DFT results

## ZrCuPdAl [F-43m], on the lattice of ZrIrPdAl
PBEsol results
dimensionless electron–phonon coupling λ_el-ph: 0.623
electronic mean free path ℓ at 300 K: 3.791 nm

## YNbN2 [P63/mmc], +1.5% biaxial strain in the (0001) plane
r2SCAN results
ε_⊥ (normal to the (0001) plane): -0.698 %

## Sr₂CdAs₂ (strontium cadmium arsenide) [#36]
HSE06 results
enthalpy of formation: -1.09 eV/atom

## wurtzite zinc(II) selenide, (112̄0) plane strained biaxially by +2%
PBEsol+D3 results
elastic strain energy: 6.099 meV per atom
mean in-plane normal stress in the tension-positive convention: 2.455 GPa